Simulation summary

r2SCAN gives K3NaPu2O6 (C2/m) a magnitude of ms(Pu) with SOC of 3.44 Bohr magnetons and a net spin moment with SOC of 7.71 μB per formula unit. r2SCAN gives La5Sn3 (P63/mcm) a 11 component of the elastic stiffness tensor in Voigt notation of 92.4 GPa, a 12 component of the elastic stiffness tensor in Voigt notation of 37.2 GPa, a 13 component of the elastic stiffness tensor in Voigt notation of 29.8 GPa, a 33 component of the elastic stiffness tensor in Voigt notation of 64.7 GPa and a 44 component of the elastic stiffness tensor in Voigt notation of 26.8 GPa. r2SCAN+rVV10 gives Rb2NbCl5F (I4mm) an electron effective mass for density of states calculations of 4.0 m₀, a conduction band effective density of states Nc at 300 K of 2e+20 per cm³, a separation between the lowest conduction band and the next one of the same spin of 0.03 eV, an effective mass (holes) of 48 m₀, a m*_DOS,h of 14 m₀ and a 300 K effective density of valence-band states NV of 1.3e+21 per cm³. r2SCAN+U+rVV10 shifted to the HSE06 gap gives Tl2Hg2NiCl8 (P-1) an absorption threshold for vertical transitions at α = 1 μm⁻¹ of 3.76 eV, a calculated absorption edge offset above Eg of 0.54 eV, an absorption threshold for vertical transitions at α = 10 μm⁻¹ of 4.37 eV, an α at 589 nm (direct transitions only) of 0.00 per μm and an ideal solar conversion efficiency of a 0.5 micron thick PV cell without phonon-assisted absorption of 0.7 %. r2SCAN predicts that Ba2PbAmO6 (P-1) has a hull distance of 0.0 meV per atom, a cohesive energy (E_coh) of 5.13 eV per atom, a mass per unit volume of 8.40 g/cm3 and a ΔHf (incl. SOC) of -2.529 eV per atom. r2SCAN gives FeCo14Ga (Cmmm) an average atomic basin volume of iron from Bader analysis of 10.7 Å³, an average atomic basin volume of cobalt from Bader analysis of 11.2 Å³ and an average atomic basin volume of gallium from Bader analysis of 11.6 Å³. r2SCAN predicts that BaCaMg2Ga2 (P-3m1) has a cell volume per atom of 28.1 Å^3/atom. HSE06 predicts that Cs2AgH3 (C2/c) has a calculated lowest direct bandgap of 3.09 eV and a calculated fundamental gap including spin–orbit effects of 2.84 eV. r2SCAN+rVV10 predicts that FrAgMgS2 (Cmme) has an average electron effective mass of 0.48 m₀. r2SCAN predicts that Ca3Pt3Al8 (C2/m) has a number of 5d electrons per platinum atom in filled states of 9.1, a platinum 5d band centre (filled states only, Fermi level at zero) of -4.05 eV, a number of 3p electrons per aluminum atom in filled states of 2.4 and an aluminum 3p band centre (filled states only, Fermi level at zero) of -3.31 eV. r2SCAN+U+rVV10 predicts that KMgMnCl5 (C2/c) has an average electron effective mass of 3.80 m₀. r2SCAN+SOC predicts that RbKSn2As2 (P3m1) has a valence-band spin splitting of 56 meV, a conduction-band spin splitting Δc of 10 meV and a spin-splitting parameter α of the conduction band of 0.63 eV Å. r2SCAN+rVV10 predicts that Nb3Br7Cl (P3m1) has an average atomic basin volume of niobium from Bader analysis of 14.2 Å³, an average atomic basin volume of bromine from Bader analysis of 30.5 Å³ and an average atomic basin volume of chlorine from Bader analysis of 23.0 Å³. r2SCAN predicts that BaAg4Se3 (Cmcm) has an average atomic basin volume of silver from Bader analysis of 19.4 Å³, an average atomic basin volume of barium from Bader analysis of 28.1 Å³ and an average atomic basin volume of selenium from Bader analysis of 29.3 Å³. r2SCAN+rVV10 gives Ca6RhSb2 (P-62m) a magnitude of ms(Rh) with SOC of 0.18 Bohr magnetons and a net spin moment with SOC of 1.57 μB per formula unit. r2SCAN gives AgSbTeO6 (P-31c) an average atomic basin volume of silver from Bader analysis of 19.1 Å³, an average atomic basin volume of antimony from Bader analysis of 9.3 Å³, an average atomic basin volume of tellurium from Bader analysis of 8.8 Å³ and an average atomic basin volume of oxygen from Bader analysis of 14.5 Å³. r2SCAN+rVV10 predicts that Cs3Sr2SnBr9 (P-3m1) has an effective hole mass parallel to the ab plane of 4.0 m₀ and a hole eff. mass (c direction) of 15 m₀. r2SCAN predicts that NaDyPd6O8 (Pm-3) has a G-modulus of 52.0 GPa, a Young's modulus E of 142 GPa, a Poisson's ratio ν of 0.37, a mass per unit volume of 8.31 g/cm3, a bulk modulus −V(∂P/∂V) of 181 GPa and an AU of 0.68. r2SCAN predicts that Y5RuIn4 (P4/mmm) has an avg. Bader charge (Y) of 1.42 e, an avg. Bader charge (Ru) of -1.92 e and an avg. Bader charge (In) of -1.30 e. r2SCAN gives TaPd8 (I4/mmm) a cell volume per atom of 15.0 Å^3/atom. r2SCAN predicts that CeCoSb2 (P4/nmm) has a cell volume per atom of 23.4 Å^3/atom. r2SCAN+U+rVV10 predicts that YCrI6 (C2) has an average electron effective mass of 2.20 m₀. r2SCAN+rVV10 predicts that 119Sn Mössbauer spectroscopy of La2In3SnTe6 (C2/m) has a Sn isomer shift relative to CaSnO3 or SnO2 of 3.49 mm/s, a tin quadrupole splitting Δ of 0.19 mm/s, a principal component of the electric field gradient at the tin site of -2.03 ×10²¹ V/m² and a quadrupole asymmetry parameter for tin of 0.93. r2SCAN+U predicts that Cs2Mn(SO4)2·6H2O (P21/c) has an electron effective mass for density of states calculations of 0.32 m₀, a conduction band effective density of states Nc at 300 K of 4.5e+18 per cm³, a separation between the lowest conduction band and the next one of the same spin of 0.78 eV, a separation between Ec↑ and Ec↓ of 0.14 eV, a m*_DOS,h of 12 m₀ and a 300 K effective density of valence-band states NV of 1e+21 per cm³. r2SCAN+rVV10 gives ZnInAlTe4 (I-4) an ab-plane effective electron mass of 0.35 m₀ and an effective mass of electrons along the crystallographic c axis of 0.61 m₀. r2SCAN predicts that HfMn2Co9 (R-3m) has a formation energy from the elements of -0.10 eV per atom. r2SCAN predicts that Sr2SnGe (Amm2) has a resistivity × MFP, worst axis of 80.8 ×10⁻¹⁶ Ω m². r2SCAN+rVV10 gives Sc2SbTe (P6_3/mmc) an unscreened free-carrier plasma energy ħω_p of 3.22 eV, a minimum principal-axis bare plasma energy ħω_p,min of 2.15 eV, a lowest plasmon excitation energy of 16.13 eV, a percentage of solar radiation absorbed by an opaque slab of 60 %, a T_lum (film thickness 10 nm) of 43 % and a hyperbolic window width of 0.23 eV. r2SCAN+rVV10 predicts that GaAlTe2 (Pnma) has a formation energy from the elements of -0.34 eV per atom. r2SCAN gives Ba5Al5Sn (P-6m2) an average imaginary part of the interband relative permittivity (800–2500 nm) of 22. r2SCAN gives GdNi12B6 (Cmc2_1) a number of 2p electrons per boron atom in filled states of 2.7 and a boron 2p band centre (filled states only, Fermi level at zero) of -4.61 eV. r2SCAN+SOC predicts that C14H18Ag2I4N2 (P-1) has a r²SCAN energy gap with spin-orbit interaction of 1.56 eV.